1. Ba2HfO4 (I4/mmm), -3% uniaxial strain along [001], other dimensions held: DFT-PBEsol lowest q = 0 optical phonon frequency ν_opt (minus sign if imaginary) 96.12 1/cm
2. SiGe (#11), +2.4% biaxial strain in the (001) plane: B3LYP theoretical direct band gap 1.754 eV
3. Li2TaSbO6 (#146): PET-OMat-S (machine-learned potential) elastic stiffness constant C44 132.6 GPa, Poisson's ratio νH in the Hill approximation 0.197, polycrystalline longitudinal elastic wave velocity vl 6.662 km s⁻¹, transverse sound velocity vt of the polycrystalline aggregate 4.092 km s⁻¹, Debye characteristic temperature from elastic data 609.5 K
4. W2MoVS8 (#25): GFN1-xTB (tight binding) bulk modulus 53 GPa